binding of C5H7NO4²⁻ to [Cu(H2O)4]⁺ in water to give [Cu(C5H7NO4)(H2O)]⁻ and 3 H2O, ligand, in any protonation state: L-glutamate by PBE0-D3(BJ)/SMD//B3LYP-D4 with 12 explicit outer waters (remark: the same calculation in ωB97M-V/SMD missed its lab check; the method's mean absolute error on like measurements is 2.2 log units) => log10 of the binding constant at 25 °C 9.4
[Co(H2O)6]³⁺(aq) + C2H3N3(aq) ⇌ [Co(C2H3N3)(H2O)5]³⁺(aq) + H2O, ligand, in any protonation state: 1,2,4-triazole by r2SCAN-D4/SMD//B3LYP-D4 with 12 explicit outer waters (remark: the same calculation in ωB97M-V/SMD missed its lab check; the method's mean absolute error on like measurements is 1.9 log units) => log10 of the binding constant at 25 °C 6.7
formation of [PtCl6]²⁻ from [PtCl5(H2O)]⁻ and Cl⁻ with loss of H2O in aqueous solution by ωB97M-V/SMD//B3LYP-D4 with no outer waters (remark: this method missed its lab check; the method's mean absolute error on like measurements is 8.1 log units) => log10 of the binding constant at 25 °C 8.8, standard Gibbs energy of reaction at 25 °C -50.4 kJ/mol
binding of F⁻ to [PbF2(H2O)] in water to give [PbF3]⁻ and H2O by r2SCAN-D4/SMD//B3LYP-D4 with no outer waters (remark: the same calculation in ωB97M-V/SMD missed its lab check; the method's mean absolute error on like measurements is 8.8 log units) => log10 of the binding constant at 25 °C 13.0